[DFT-r2SCAN] ordered Hf₀.₇₅Ti₀.₂₅V₂ (space group Cm): mean Bader basin volume (Hf) = 16.7 Å³, mean Bader basin volume (Ti) = 12.3 Å³, mean Bader basin volume (V) = 16.6 Å³